Compound  Case  Functional  Remark  Result
oxygen-vacancy–hydrogen complex near the interface of an amorphous SiO₂ film on amorphous InGaZnO₄  distance from interface 2 into the amorphous InGaZnO₄: 3.1 Å  HISS  one site in one model; a lower structure may be missing; the passivant doesn't stay bonded at the defect; an unsure charge correction; its depth differs with its charge; not checked against measurements  reaction energy of passivation with H₂ as the atomic reservoir, EF at midgap of amorphous InGaZnO₄ (negative if exothermic) -1.58 eV
Si dangling bond (backed by three O) with added H near the interface of SiO2 on Si0.5Ge0.5(001) strained to Si  distance from interface 2 into the amorphous SiO₂: 3.2 Å  HISS  one site in one model; a lower structure may be missing; the same calculation in HSE06 missed its lab check  passivation energy ΔE_pass w.r.t. molecular H₂ at EF − E_VBM = Eg/2 in Si₀.₅Ge₀.₅ (< 0 if exothermic) -2.05 eV
In_Si–H complex near the Si(001)/HfO₂ interface  3.0 Å deep in Si, interface 1, top HfO₂/Si(001) interface  HSE06  one site in one model; its depth differs with its charge; not checked against measurements  passivation reaction energy ΔEr (products minus reactants, H₂ molecules as the atom reservoir, EF at mid-gap of Si) -0.79 eV
missing oxygen atom with 2 added hydrogen atoms near the interface of o-Hf₀.₅Zr₀.₅O₂(100) on a-SiO₂  located 5.9 Å inside the orthorhombic Hf₀.₅Zr₀.₅O₂ layer from interface 1  r2SCAN  one site in one model; not checked against measurements  passivation energy E_pass (H₂-molecule reference, negative = exothermic) at midgap Fermi level of orthorhombic Hf₀.₅Zr₀.₅O₂ -0.34 eV
a Si vacancy with added H near the interface of pseudomorphic Si0.75Ge0.25 on Si(001)  3.4 Å into the Si0.75Ge0.25 from interface 1  HISS  one site in one model; a nearby site is lower; a lower state of another sort isn't counted; not checked against measurements  passivation energy ΔE_pass w.r.t. molecular H₂ at EF − E_VBM = Eg/2 in Si₀.₇₅Ge₀.₂₅ (< 0 if exothermic) -0.99 eV
N_Si–H complex near the Si(001)/Si₃N₄ interface  9.0 Å from interface 2 on the Si side  r2SCAN  one site in one model; the passivant doesn't stay bonded at the defect; not checked against measurements  passivation reaction energy ΔEr (products minus reactants, H₂ molecules as the atom reservoir, EF at mid-gap of Si) -0.67 eV
Si dangling bond (backed by three O) with added H near the interface of SiO2 on Si0.75Ge0.25(001) strained to Si  distance from interface 2 into the amorphous SiO₂: 3.6 Å  r2SCAN  one site in one model; a lower structure may be missing; the same calculation in HSE06 missed its lab check  passivation energy ΔE_pass w.r.t. molecular H₂ at EF − E_VBM = Eg/2 in Si₀.₇₅Ge₀.₂₅ (< 0 if exothermic) -1.88 eV
nitrogen substituting for oxygen together with added hydrogen near the amorphous Al₂O₃/amorphous InGaZn₄O₇ interface  distance from interface 1 into the amorphous Al₂O₃: 0.3 Å  HISS  one site in one model; includes a wider rearrangement of the stack; not checked against measurements  reaction energy of passivation with H₂ as the atomic reservoir, EF at midgap of amorphous InGaZn₄O₇ (negative if exothermic) -2.28 eV